formula; space group; theory; magnetic moment [μ_B/atom]
Mg-Co compound Mg₁₃Co; C2/m; DFT-r2SCAN; 0.0
tantalum vanadium antimonide TaVSb₄; Cm; DFT-r2SCAN; 0.0
SrEuCl4; P4/mmm; r²SCAN+rVV10; 1.2
HfNb3Co8; R3m; DFT-r2SCAN; 1.0
TlCuPO₄; C2/c; DFT-r2SCAN; 0.0
cesium sodium niobium iodide Cs₂NaNbI₆; Fm3̄m; r²SCAN+rVV10; 0.0
Co-Ir compound CoIr₃; P4/mmm; DFT-r2SCAN; 0.5
Ba-Sr-In compound Ba₁₂Sr₃In; P4/mmm; DFT-r2SCAN; 0.0
Nb-Fe-Ru-Ir compound NbFeRuIr; Pmmm; DFT-r2SCAN; 0.0
cesium cobalt oxide Cs₂CoO₃; Cmce; r²SCAN+U; 0.0
ZrIrIn; P-62m; DFT-r2SCAN; 0.0
CoRhGaAl; F-43m; DFT-r2SCAN; 0.0